1. clean cubic TaN(100) in a distorted geometry, surface Ta atom (bonded to 5 N, and to C of the adsorbate; 0.5 Å below the adsorbate-free surface's top heavy atom; one of 2 alike) beside intact adsorbed pyrrole, adsorbed at a surface density of 0.65 × 10¹⁴ per cm²: PBEsol ΔSCF on r2SCAN+rVV10 geometries (remark: its lab check passed, but had no case like this; the thin slab distorts; the surface is metastable, as it has a lower form; the slab is probably too thin, so it may be 0.4 eV off; its calibration, in a metal, may not carry over) Ta 4f7/2 BE (vs. EF, one-point calibration to experiment) 23.54 eV